Ti5PdZn2 (I4/mmm)
functional: r2SCAN meta-GGA
electrons per atom (filled shells, Ti 3d): 3.0
band centre from the Fermi level (filled shells, Ti 3d): -1.39 eV
electrons per atom (filled shells, Pd 4d): 9.1
band centre from the Fermi level (filled shells, Pd 4d): -3.74 eV
electrons per atom (filled shells, Zn 3d): 9.9
band centre from the Fermi level (filled shells, Zn 3d): -7.26 eV

Pd5IrTe12 (C2/m)
functional: r2SCAN+rVV10
electrons per atom (filled shells, Te 5p): 4.1
band centre from the Fermi level (filled shells, Te 5p): -3.31 eV

TlPb2SbO6 (C2/c)
functional: r2SCAN meta-GGA
electrons per atom (filled shells, O 2p): 5.0
band centre from the valence band top (filled shells, O 2p): -2.46 eV

Pd3Cu3In2 (Pmmm)
functional: r2SCAN meta-GGA
electrons per atom (filled shells, In 5p): 2.2
band centre from the Fermi level (filled shells, In 5p): -4.06 eV